{"compound": "Pt₇Al", "space_group": "Fm3̄m", "system": "at 4 GPa", "method": "r2SCAN+SOC", "mean atomic volume [Å³ per atom]": 14.8}
{"compound": "Fe14CoPt", "space_group": "I4/mmm", "method": "DFT (PBEsol)", "electronic density of states near the Fermi level (within about 0.4 eV) [states/eV per atom]": 0.834, "spin polarization near the Fermi level [%]": 7.72, "largest on-site spin moment [μB]": 2.495}
{"compound": "Ti2WMoS8", "space_group": "Pmm2", "method": "r2SCAN+rVV10", "mean atomic volume [Å³ per atom]": 18.7}
{"compound": "SnCdSeTe", "space_group": "P2₁/m", "system": "on the lattice of SnGeSeTe", "method": "r2SCAN+rVV10", "electronic density of states near the Fermi level (within about 0.2 eV) [states/eV per atom]": 0.102}